PBE0-D3(BJ) predicts that the gas-phase reaction Ru(PF3)4 → Ru(PF3)3 + PF3 (remark: this method missed its lab check; a ground state's spin is unsure) has a bond dissociation enthalpy (BDE) at 298 K of 187.4 kJ/mol and a molar reaction entropy Δ_rS_m at 298 K and 1 bar of 178 J/(mol K).
CCSD(T)//PBE0-D3(BJ) gives the gas-phase reaction Os(CO)3 → Os(CO)2 + CO (remark: spin-orbit coupling is treated only roughly; a ground state's spin is unsure) a bond dissociation enthalpy (BDE) at 298 K of 203.4 kJ/mol.